Calculations on an O atom (bonded to 4 In; 2.59 Å from the defect) at an O vacancy with one H 4.4 Å away (charge -1; as H on metal; the missing O was bonded to 2 In and 2 Zn; the metals nearest to the vacant site are In at 1.8 Å, In at 2.0 Å, Zn at 2.2 Å, Zn at 3.2 Å and In at 3.5 Å) in amorphous In-Zn oxide (In:Zn = 2:1) with LAK on r2SCAN geometries (remark: such values missed their lab check; a learned potential made the glass; the structure isn't a minimum in HSE06; it may ionize in a larger cell; metals trap two of the electrons, and in HSE06 such forms are almost never as stable as charge +1) yield a quadrupole coupling C_Q of ¹⁷O of -1.20 MHz.

With LAK on r2SCAN geometries, we obtain for an O atom (bonded to 2 In and 1 Ga; 3.01 Å from the defect) at interstitial H (charge -1; as H on metal; nearest metals Zn at 1.8 Å, In at 2.0 Å, Zn at 2.0 Å, Ga at 3.1 Å and Zn at 3.6 Å) in amorphous In-Ga-Zn oxide (In:Ga:Zn = 1:3:2) (remark: such values missed their lab check; a learned potential made the glass; usually not the lowest form at this charge; includes a lasting rearrangement of the glass) a quadrupole coupling C_Q of ¹⁷O of 4.59 MHz.

Calculations on an O atom (bonded to 1 In, 1 Ga and 2 Zn; 3.13 Å from the defect) at an O vacancy (charge 0; the missing O was bonded to 2 In and 1 Ga; nearest metals In at 1.4 Å, In at 2.3 Å, Ga at 2.4 Å, In at 3.1 Å and Zn at 3.2 Å) in a-InGaZnO₄ (cooling rate 3 K/ps) with HSE06 on r2SCAN geometries (remark: such values missed their lab check; a learned potential made the glass) yield a quadrupole coupling C_Q of ¹⁷O of 4.85 MHz.

Calculations on an O atom (bonded to 3 Ga; 3.36 Å from the defect) at an O vacancy holding one H (charge -1; as H on metal; the missing O was bonded to 3 Ga; nearest metals Ga at 1.8 Å, Ga at 1.8 Å, Ga at 1.9 Å, Zn at 3.6 Å and Ga at 3.6 Å) in amorphous Ga-Zn oxide (Ga:Zn = 5:1) with LAK on r2SCAN geometries (remark: such values missed their lab check; a learned potential made the glass; metals trap two of the electrons) yield a quadrupole coupling C_Q of ¹⁷O of 5.29 MHz.

With LAK on r2SCAN geometries, we obtain for an O atom (bonded to 1 In and 3 Ga; 3.17 Å from the defect) at interstitial H (charge -1; as a hydroxyl; nearest metals Ga at 2.3 Å, Ga at 2.5 Å, Ga at 2.6 Å, Ga at 2.7 Å and Ga at 2.7 Å) in amorphous indium gallium oxide with an atomic In:Ga ratio of 1:5 (remark: such values missed their lab check; a learned potential made the glass; metals trap two of the electrons, and in HSE06 such forms are almost never as stable as charge +1; includes a lasting rearrangement of the glass) a quadrupole coupling C_Q of ¹⁷O of 2.32 MHz.

With HSE06 on r2SCAN geometries, we obtain for an O atom (bonded to 4 Zn; 3.02 Å from the defect) at an O vacancy with two H 4.3 Å away (charge 0; as two H on metals; the missing O was bonded to 4 In; the metals nearest to the vacant site are In at 2.2 Å, In at 2.7 Å, In at 2.7 Å, In at 2.9 Å and Zn at 3.0 Å) in amorphous indium zinc oxide with an atomic In:Zn ratio of 1:2 (remark: such values missed their lab check; a learned potential made the glass; includes a lasting rearrangement of the glass) a quadrupole coupling C_Q of ¹⁷O of 2.72 MHz.

Calculations on an O atom (bonded to 3 In; 2.81 Å from the defect) at interstitial H (charge +1; as a hydroxyl; nearest metals Ga at 2.4 Å, In at 2.6 Å, In at 2.7 Å, In at 2.9 Å and In at 3.1 Å) in amorphous indium gallium oxide with an atomic In:Ga ratio of 3:1 with HSE06 on r2SCAN geometries (remark: such values missed their lab check; a learned potential made the glass) yield a quadrupole coupling C_Q of ¹⁷O of 5.17 MHz.

Calculations on an O atom (bonded to 1 In, 1 Ga and 2 Zn at 1.88 to 2.23 Å) in amorphous multicomponent oxide with In, Ga and Zn cations in a mole ratio of 5:1:6 (sample 5, generated by quenching, no defect introduced) with HSE06 on r2SCAN geometries (remark: such values missed their lab check; a learned potential made the glass) yield a quadrupole coupling C_Q of ¹⁷O of 1.80 MHz.

With HSE06 on r2SCAN geometries, we obtain for an O atom (bonded to 2 In and 2 Zn at 1.96 to 2.35 Å) in amorphous indium zinc oxide with an atomic In:Zn ratio of 1:5 (sample 6, generated by quenching, no defect introduced) (remark: such values missed their lab check; a learned potential made the glass) a quadrupole coupling C_Q of ¹⁷O of -2.63 MHz.

With LAK on r2SCAN geometries, we obtain for an O atom (bonded to 2 Ga and 2 Zn; 3.05 Å from the defect) at an O vacancy holding one H (charge -1; as H on metal; the missing O was bonded to 2 In and 2 Zn; nearest metals In at 1.7 Å, In at 2.1 Å, Zn at 2.3 Å, Zn at 2.3 Å and In at 3.2 Å) in amorphous multicomponent oxide with In, Ga and Zn cations in a mole ratio of 4:2:3 (remark: such values missed their lab check; a learned potential made the glass; metals trap two of the electrons, and in HSE06 such forms are almost never as stable as charge +1; the sign means little, as η is near 1) a quadrupole coupling C_Q of ¹⁷O of -2.62 MHz.

Calculations on an O atom (bonded to 1 In, 1 Ga and 2 Zn; 3.37 Å from the defect) at an O vacancy (charge +2; the missing O was bonded to 1 In, 1 Ga and 1 Zn; nearest metals Zn at 2.3 Å, In at 2.4 Å, Ga at 2.6 Å, In at 3.0 Å and In at 3.2 Å) in amorphous multicomponent oxide with In, Ga and Zn cations in a mole ratio of 2:3:1 with LAK on r2SCAN geometries (remark: such values missed their lab check; a learned potential made the glass; includes a lasting rearrangement of the glass; the sign means little, as η is near 1) yield a quadrupole coupling C_Q of ¹⁷O of -2.93 MHz.

Calculations on an O atom (bonded to 2 Ga and 1 Zn; 3.88 Å from the defect) at interstitial H (charge -1; as a hydroxyl; nearest metals Zn at 2.3 Å, Ga at 2.4 Å, Ga at 2.5 Å, Zn at 2.6 Å and Ga at 3.3 Å) in amorphous Ga-Zn oxide (Ga:Zn = 2:1) with HSE06 on r2SCAN geometries (remark: such values missed their lab check; a learned potential made the glass; it may ionize in a larger cell; metals trap two of the electrons; the sign means little, as η is near 1) yield a quadrupole coupling C_Q of ¹⁷O of -5.27 MHz.